Computed values

Compound; Symmetry; System; Functional; Result
Nb6WSi; Pm-3, #200; -; HSE06; "density of states within about 0.2 eV of the Fermi energy 0.472 states/eV per atom; shear modulus (VRH average) 83.65 GPa; Young's modulus (Voigt–Reuss–Hill average) 220.4 GPa; C11 340.8 GPa; C12 131.6 GPa; C44 72.00 GPa"
Mg4Pd3Cd; R-3m; -; PBEsol; K0 89 GPa
CuPt2AgAl4; Pmmm, #47; -; HSE06; density of states within about 0.2 eV of the Fermi energy 0.178 states/eV per atom
K3Tl2Br5; I4/mmm, #139; -; r2SCAN; calculated smallest direct gap 3.082 eV
NaAuO2; Cmcm; -; r2SCAN; CBM effective mass 0.77 m_e
Mg2AsN3; Cmc21, #36; -; PBEsol; "median photon energy hν for optical transitions 7.495 eV; hole eff. mass (directional harmonic avg.) 1.284 m_e"
Pd2CuGe; Fm-3m, #225; at the lattice parameters of Pd2CuSn; BEEF-vdW; "density of states within about 0.2 eV of the Fermi energy 0.642 states/eV per atom; Fermi velocity averaged over the Fermi surface 5.173 10⁵ m/s"
Ag2MoBr6; R-3, #148; -; r2SCAN; calculated band gap Eg 0.00 eV
Ta6NiAl; Pm-3; -; r2SCAN; average volume per atom 16.8 Å³ per atom
BaScSiF; P4/nmm, #129; -; HSE06; calculated band gap Eg 1.38 eV
NaBaHgSb; F-43m, #216; -; PBEsol; average volume per atom 31.0 Å³ per atom
ordered YGa2Sc0.5Al0.5N4; Amm2, #38; -3% uniaxial strain parallel to [001]; revTPSS; calculated smallest direct gap 1.632 eV
SbAlPAs; Cm; -; PBEsol; average volume per atom 23.5 Å³ per atom
Ga2Al4Sb3As3; P3m1, #156; -; MACE-MPA-0 (machine-learned potential); formation energy -0.28 eV per atom
CsCuSe; P63/mmc; on the lattice of TlCuSe; QSGW; calculated band gap Eg 2.39 eV
Sn3Zn2Te5; R-3m; -; PET-OMat-S (machine-learned potential); average volume per atom 29.1 Å³ per atom